{"formula": "Sr2RhO3", "sg": "Immm", "case": "(001) surface, ending in O over Sr", "xc": "r2SCAN", "Δz of surface O (positive away from the slab center) [angstrom]": 0.00}
{"formula": "(10-10)-oriented Al1 Be1 La3 S7 surface", "sg": "P6_3", "case": "terminated by a half-occupied layer of Al over S", "xc": "r2SCAN", "Δz of surface Al (positive away from the slab center) [angstrom]": -0.67}